{"formula": "orthorhombic nickel metavanadate", "sg": "Amm2, #38", "case": "N-for-O substitution (2-fold site), dopant: N, 16.7%", "xc": "DFT-r2SCAN", "total magnetic moment per cell [μB]": 3, "maximum local spin moment [μB]": 1.755}
{"formula": "monoclinic CrFO4P", "sg": "C2/c, #15", "case": "Cl-for-O substitution (site 1 of 2), 1-in-16 replacement", "xc": "DFT-r2SCAN", "total magnetic moment per cell [μB]": 9, "maximum local spin moment [μB]": 2.107}
{"formula": "monoclinic Al7As2InP6", "sg": "Cm, #8", "case": "S-for-As substitution (site 1 of 2), 1-in-4 replacement", "xc": "DFT (LDA)", "remark": "doubtful", "total magnetic moment per cell [μB]": 0.000, "maximum local spin moment [μB]": 0.000}
{"formula": "pseudo-hollandite Cr5S8Tl", "case": "neutral missing Cr atom (site 3 of 3), supercell size: 28 atoms", "xc": "r2SCAN+rVV10", "remark": "not the ground state", "total magnetic moment per cell [μB]": 24, "maximum local spin moment [μB]": 2.839}